Calculated properties

| compound | system | method | remark | silicon–silicon bond length [Å] | smallest bonded Si–Ge distance [Å] | max. Si-Ge bond distance [Å] | surface–adsorbate Si–C bond length [Å] |
|---|---|---|---|---|---|---|---|
| bare Si0.5Ge0.5(100), with buckled dimers (p(2×2)) | surface Si atom (bonded to Si and 2 Ge, and to C of the adsorbate; 0.5 Å below the adsorbate-free surface's top heavy atom) beside intact adsorbed RuCp2, coverage 0.82 per nm² | r2SCAN+rVV10 | one random arrangement of the alloy; partly dissociated, with a bond stretched by over 18% | 2.32 | 2.42 | 2.46 | 1.95 |